Calculated properties

Formula, Case, Theory, Remark, Indium-115 quadrupolar coupling C_Q [MHz], ηQ
amorphous phase of InGaZnO4 (3 K/ps quench), "In atom (bonded to 5 O at 2.05 to 2.35 Å), pristine, quenched model 5", r2SCAN meta-GGA, "such values missed their lab check, which had only other elements; a learned potential made the glass", -299, 0.64